At the MS2 level, Ca2Au2PSb (space group P3m1) (at 1 GPa) shows a theoretical band gap of 0.00 eV.
According to HSE06, ZrNbSe4 (space group I-4m2) has a theoretical band gap of 0.00 eV.
According to r2SCAN+rVV10, Sc3AlSi2 (space group Immm) (strained +1.12% in shear between [100] and [010]) has a theoretical band gap of 0.00 eV.
According to PBEsol, Si2N2O (space group Cmc21) (+1.5% biaxial strain in the (001) plane) has a theoretical band gap of 4.73 eV.